[DFT-PBEsol] tetragonal HgPbTe3Zn [I4mm], at 2 GPa: density of electronic states g(E) within roughly 0.2 eV on either side of the Fermi level = 0.454 states/eV per atom
[DFT-PBEsol] tetragonal Cu2PdSi [P4/mmm]: density of electronic states g(E) within roughly 0.2 eV on either side of the Fermi level = 0.401 states/eV per atom, energy per atom referenced to the I4/mmm structure = 17.19 meV per atom
[mBEEF] hexagonal BaCu2Pt3 [P6/mmm]: density of electronic states g(E) within roughly 0.2 eV on either side of the Fermi level = 0.505 states/eV per atom
[DFT-r2SCAN] tetragonal Ga3Pt4Sr2Ti [P-4m2]: density of electronic states g(E) within roughly 0.2 eV on either side of the Fermi level = 0.680 states/eV per atom
[DFT-PBEsol] tetragonal gallium bismide [I4/m], at 4 GPa: density of electronic states g(E) within roughly 0.2 eV on either side of the Fermi level = 0.449 states/eV per atom
[WC] tetragonal CuHfZr [P4/nmm]: density of electronic states g(E) within roughly 0.2 eV on either side of the Fermi level = 0.598 states/eV per atom
[DFT-r2SCAN] cubic CoMoNbRu [F-43m], -1.2% uniaxial strain along [111]: density of electronic states g(E) within roughly 0.2 eV on either side of the Fermi level = 0.881 states/eV per atom, avg. Fermi velocity v_F = 3.262 10⁵ m/s, spin polarisation of the electronic states near the Fermi level = 3.39 %, maximum site-projected spin moment = 1.941 μ_B
[DFT-r2SCAN] monoclinic PtS4Ta [P2/m]: density of electronic states g(E) within roughly 0.2 eV on either side of the Fermi level = 0.529 states/eV per atom
[DFT (LDA)] tetragonal Al4Fe5Mn [P4/mmm]: density of electronic states g(E) within roughly 0.2 eV on either side of the Fermi level = 1.106 states/eV per atom, spin polarisation of the electronic states near the Fermi level = -3.71 %, maximum site-projected spin moment = 1.509 μ_B
[DFT-HSE06] hexagonal CoMoRu [P6_3/mmc]: density of electronic states g(E) within roughly 0.2 eV on either side of the Fermi level = 0.351 states/eV per atom
[DFT-r2SCAN] tetragonal LuPY [P4/nmm]: density of electronic states g(E) within roughly 0.2 eV on either side of the Fermi level = 0.605 states/eV per atom
[r2SCAN+rVV10] cubic CrO6Pb2W [Fm-3m]: density of electronic states g(E) within roughly 0.2 eV on either side of the Fermi level = 0.226 states/eV per atom, spin polarisation of the electronic states near the Fermi level = -99.93 %, maximum site-projected spin moment = 2.582 μ_B
[MS-PBEl] orthorhombic Ga4IrPtSr2 [Amm2], -1.5% biaxial strain in the (001) plane: density of electronic states g(E) within roughly 0.2 eV on either side of the Fermi level = 0.447 states/eV per atom
[BEEF-vdW] tetragonal Al5Cu3IrNi [P4mm]: density of electronic states g(E) within roughly 0.2 eV on either side of the Fermi level = 0.323 states/eV per atom
[DFT (LDA)] tetragonal MnPSr [P4/nmm], at 4.5 GPa: density of electronic states g(E) within roughly 0.2 eV on either side of the Fermi level = 0.700 states/eV per atom, spin polarisation of the electronic states near the Fermi level = -34.65 %, maximum site-projected spin moment = 1.398 μ_B
[AM05] tetragonal NiV [P4/nmm]: density of electronic states g(E) within roughly 0.2 eV on either side of the Fermi level = 0.838 states/eV per atom, avg. Fermi velocity v_F = 2.703 10⁵ m/s
[DFT-PBEsol] rhombohedral chromium diboride [R-3m], -1.2% biaxial strain in the (10-10) plane: density of electronic states g(E) within roughly 0.2 eV on either side of the Fermi level = 0.396 states/eV per atom, strain energy per atom = 5.135 meV per atom, mean in-plane normal stress in the tension-positive convention = -9.124 GPa
[DFT-r2SCAN] cubic AuNb3 [Pm-3n], -1.5% biaxial strain in the (111) plane: density of electronic states g(E) within roughly 0.2 eV on either side of the Fermi level = 1.364 states/eV per atom, strain energy per atom = 4.489 meV per atom, mean in-plane normal stress in the tension-positive convention = -2.980 GPa
[DFT (LDA)] CrB-type niobium monoboride, +1% biaxial strain in the (010) plane: density of electronic states g(E) within roughly 0.2 eV on either side of the Fermi level = 0.242 states/eV per atom, avg. Fermi velocity v_F = 5.724 10⁵ m/s
[DFT (LDA)] V4Mo3 [I4/mmm]: density of electronic states g(E) within roughly 0.2 eV on either side of the Fermi level = 0.958 states/eV per atom
[DFT-r2SCAN] tetragonal PtTa4Ti5 [P4/mmm]: density of electronic states g(E) within roughly 0.2 eV on either side of the Fermi level = 1.527 states/eV per atom
[DFT-PBEsol] Hf5Co [Cmmm]: density of electronic states g(E) within roughly 0.2 eV on either side of the Fermi level = 1.117 states/eV per atom
[DFT-r2SCAN] Pd4Cu3Ge [I4/mmm], +2.4% biaxial strain in the (001) plane, other dimensions held: density of electronic states g(E) within roughly 0.2 eV on either side of the Fermi level = 0.320 states/eV per atom, mean in-plane normal stress in the tension-positive convention = 7.752 GPa
[rMS-RPBEl] monoclinic C2Cr3N2Ti [C2/m]: density of electronic states g(E) within roughly 0.2 eV on either side of the Fermi level = 0.388 states/eV per atom